SiH₂I₂(a) → SiHI₂(a) + H(a) on the Si-terminated (112) face of the tetragonal polymorph of WSi₂
functional: RPBE//rev-vdW-DF2
remark: the reactant is unbound in this method, so this means little
activation energy (Ea) relative to the adsorbed reactant state: 0.28 eV

additional Rh atom in F-doped silica glass (SiOF) with 7% F, mean over cells' lowest sites
functional: r²SCAN
remark: not checked against measurements; the glass is a bond-switching model
(+/2+) charge transition level above the VBM: 0.60 eV
(0/+) charge transition level above the VBM: 3.76 eV
(-/0) charge transition level above the VBM: 4.71 eV

monoclinic hafnium dioxide in P2₁/c, sodium substituting for hafnium (Na(Hf)), charge -2, spin 1/2, about C1 symmetry, nucleus: Na with 7 O at 2.20 to 2.45 Å, part of the defect, 2.36 Å from the atom with the most spin
functional: PBEsol on HSE06 geometries
remark: this charge is never the stable one; the isotropic part lacks core polarization
²³Na Fermi contact term: 1.25 MHz
²³Na axial hyperfine parameter b (with A∥ = a + 2b): 2.84 MHz

Se in place of Cu at a Σ5 symmetric tilt grain boundary in FCC Cu (boundary plane (310), tilt axis [001]), one Se atom per 0.20 nm² of boundary, pulled along its normal at 0 K with the lateral lattice held, 40-site bicrystal 3.6 Å across at its narrowest with boundaries 12 Å apart
functional: r²SCAN
remark: not checked against measurements; usually a few % past an instability
ideal tensile strength (maximum normal stress): 11.4 GPa

HCHO on Si(100)-(2×1) with each dimer atom capped by a single Cl, coverage 0.85 per nm², intact
functional: r²SCAN+rVV10
remark: at best metastable, as a reacted form is lower in r2SCAN+rVV10
minimum nonbonded C(ads)···Cl(surf) distance: 3.28 Å
largest change in C–O bond distance upon adsorption: 0.002 Å
largest change in C–H bond distance upon adsorption: 0.001 Å

hydrogenated amorphous silicon carbon nitride (SiCN:H) with 39 at.% H (model composition Si₃₆N₂₂C₂₈H₅₄), reaction Si-H + HBr → Si-Br + H2 of one molecule with one Si-H bond, at one 1.49 Å bond picked for a low product, with the attacked Si bonded to 1 H and 3 N, and the leaving H to 1 Si
functional: r²SCAN on r²SCAN+rVV10 geometries
remark: barely checked against measurements; the glass is a bond-switching model; other bonds change too; probably about 0.2 eV too low, to judge by coupled cluster on molecules
transition-state energy relative to the gas-phase molecule and pristine glass: 1.24 eV
activation energy relative to the molecule's lowest-energy state next to the bond: 0.70 eV

4H-carborundum in P6₃mc, carbon-site vacancy paired with phosphorus substituting for silicon (V(C)–P(Si)), 4H polytype, charge +2, spin 1/2, on the quasi-cubic site of C and the quasi-cubic site of Si, about C3v symmetry, nucleus: C with 4 Si at 1.87 to 1.89 Å, 4.34 Å from the atom with the most spin, mean of 6 alike
functional: HSE06
¹³C Fermi contact term a: 2.72 MHz
¹³C anisotropic hyperfine parameter b (A∥ = a + 2b): 0.68 MHz
site spin magnetisation (Voronoi-cell integration): 0.006 electrons
site-projected net spin of p character (PAW sphere): 0.003 electrons

wurtzite aluminium nitride in P6₃mc, boron substituting for nitrogen (B(N)), with the pure elements as reservoirs
functional: r²SCAN with HSE06 band edges
remark: not checked against measurements
defect formation energy with EF halfway between the VBM and CBM: 7.43 eV
q minimizing the formation energy E_f(q) at EF = Eg/2 above the VBM: 0.00 e

Sc-substituted AlN in the rocksalt structure (Sc cation-site fraction 25%), stress-free, one quasi-random Al36Sc12N48 cell
functional: r²SCAN+rVV10
remark: this method missed its lab check
ΔE relative to wurtzite: 90.4 meV per formula unit

L12 LaTl₃, r2SCAN structure
functional: LAK
ρ₀ × λ, isotropic constant electron mean free path: 13.4 ×10⁻¹⁶ Ω m²

amorphous In₂O₃, O atom (bonded to 3 In; 3.57 Å from the defect) at interstitial H (charge +1; as a hydroxyl; nearest metals In at 2.7 Å, In at 2.8 Å, In at 3.1 Å, In at 3.2 Å and In at 3.2 Å)
functional: HSE06 on r²SCAN geometries
remark: such values missed their lab check; a learned potential made the glass; includes a lasting rearrangement of the glass
electric quadrupole coupling constant C_Q of the O-17 nucleus: 4.89 MHz

rock salt AlN with La on 8.33% of the cation sites, stress-free, one quasi-random Al44La4N48 cell
functional: HSE06 on r²SCAN+rVV10 geometries
remark: not checked against measurements
ΔE_VBM with respect to the wurtzite phase (aligned at anion sites): 0.26 eV
conduction-band offset relative to the wurtzite phase, aligned at the anions: -0.34 eV

Si–C scission (cluster: SiF₃-CH₃, model for: low-k OSG, etchant: aq. OH⁻), 1 further explicit water, etchant at 1 mol/L, associative path
functional: r²SCAN-D4/SMD//B3LYP-D4
remark: this method missed its lab check; with so few waters the separated reactants lie too high, so the etchant seems too reactive
Gibbs free energy of the reactant complex relative to the separated reactants at 25 °C: 27.4 kJ mol⁻¹
ΔG‡(TS1) vs. separated reactants (Si–O formation + H transfer, 25 °C): 30.3 kJ mol⁻¹
ΔG(separated reactants → intermediate adduct) at 25 °C: -70.0 kJ mol⁻¹
Gibbs energy of the second transition state relative to the separated reactants (Si-O forms, Si-C breaks and H transfer, 25 °C): 59.8 kJ/mol
product-complex free energy at 25 °C, referenced to the free reactants: -177.6 kJ mol⁻¹

dissociative electron ionisation of an isolated GeH molecule (products: Ge, H⁺, 2 e⁻)
functional: ωB97M-V//ωB97X-D3(BJ)
remark: not checked against measurements; an atom's spin-orbit lowering may be too small
thermochemical reaction threshold ΔE(0 K): 16.26 eV

O₂ adsorbed on amorphous Si₃N₄ with 4.3 NH₂ and 4.3 NH per nm², coverage 0.86 per nm², intact
functional: rev-vdW-DF2//r²SCAN+rVV10
remark: not checked against measurements; one small patch, and a learned potential made the glass; the surface is metastable, as it has a lower form; at best metastable, as a reacted form is lower in r2SCAN+rVV10
energy of adsorption, negative when adsorption is favorable: -0.16 eV

bare Mo(110) surface, reaction [C6H17N2Si]* + Mo(cht)(CO)3 → [C6H17N2Si]Mo(cht)(CO)2* + CO (Mo(cht)(CO)3 = tricarbonyl(cycloheptatriene)molybdenum) at a full inhibitor layer of bis(dimethylamino)dimethylsilane (bound by SiMe2(NMe2)2 → SiC6H17N2* + ½ H2; 2.0 per nm²), 1.54 nm² cell
functional: rev-vdW-DF2//r²SCAN+rVV10
remark: not checked against measurements; an unconfirmed saddle
apparent barrier (transition state vs. separated reactants): 1.23 eV
ΔE‡ (from the adsorbed state): 1.82 eV

baddeleyite (zirconium oxide), oxygen-site vacancy paired with carbon substituting for oxygen (V(O)–C(O)), charge -2, on the O site with 4 Zr at 2.15 to 2.27 Å, atom: O with 3 Zr at 2.00 to 2.18 Å, 2.6 Å from the defect
functional: r²SCAN
O Bader charge q (ground state): -1.29 e
change in O Bader charge relative to the perfect crystal: 0.01 e

breakdown of CH₃CC already adsorbed on ruthenium (0001) into CH₃C* and adsorbed C
functional: harmonic transition-state theory on RPBE//rev-vdW-DF2
log₁₀ of the forward rate constant kf (s⁻¹) at 200 °C: 3.0
log₁₀ of the forward rate constant kf (s⁻¹) at 300 °C: 4.7
log₁₀ of the forward rate constant kf (s⁻¹) at 400 °C: 5.9
log10(k_rev/s⁻¹) at 300 °C, per site at unit coverages: 1.8

H atom elimination from GeH₂(OH)₂ upon gas-phase electron capture to leave the GeH(OH)₂⁻ anion
functional: ωB97M-V//ωB97X-D3(BJ)
remark: not checked against measurements
thermochemical reaction threshold ΔE(0 K): 1.51 eV

0.25 ML O(fcc)/Ir(111)-(2×2), C atom (in CH3AlCl; bonded to 3 H and Al, and to Ir of the surface) of reacted AlMe2Cl (split into CH3AlCl (on Ir and O) and CH3 (on O)), coverage 0.98 per nm²
functional: PBEsol ΔSCF on r²SCAN+rVV10 geometries
remark: not checked against measurements; other products may be lower
vacuum-referenced C 1s BE shift (adsorbate-free substrate's work function added) from the vapor-phase Me2AlCl value for C with bonds to 3 H and Al: -0.60 eV

gaseous dicobalt hexacarbonyl tert-butylacetylene (CCTBA), C atom (bonded to 3 H and C; one of 3 alike), isolated molecule
functional: PBEsol ΔSCF on r²SCAN+rVV10 geometries
EB(C 1s) (E_vac = 0, calibrated to one experimental line): 290.53 eV
ΔBE(C 1s) vs. gas-phase CH₄ (reference C bonded to 4 H): -0.31 eV

aqueous conversion of [Fe(C2H4NO2)(OH)(H2O)3]⁺ (octahedral, sextet, ligand bound by 1 amine N and 1 carboxyl O) to [Fe(C2H5NO2)(OH)2(H2O)3]⁺ (octahedral, sextet, ligand bound by 1 carboxyl O, protonated at amine N), balanced by liquid water; ligand, in any protonation state: glycinate
functional: PBE0-D3(BJ)/SMD//B3LYP-D4 with no outer waters
remark: not checked against measurements
standard free energy change ΔG° at 25 °C: 16.7 kJ mol⁻¹

HfO₂:Ba (Pca2₁, 3.12% cation-site substitution, 1.56% of O sites vacant for charge balance), clamped to the polar phase's (001) plane at +2% biaxial strain, in its own lowest orientation, one quasi-random Hf31BaO63 cell
functional: HSE06 on r²SCAN+rVV10 geometries
remark: not checked against measurements
calculated E_gap (counting any defect levels): 5.59 eV

CH2CCH2 adsorbed on Al/Ir-terminated IrAl(110)
functional: detailed balance with unit sticking on optB88-vdW//rev-vdW-DF2
remark: the same calculation in rev-vdW-DF2 missed its lab check on binding energies
base-10 logarithm of the desorption rate constant in s⁻¹ at 200 °C: 0.2
base-10 logarithm of the desorption rate constant in s⁻¹ at 300 °C: 3.3
base-10 logarithm of the desorption rate constant in s⁻¹ at 400 °C: 5.4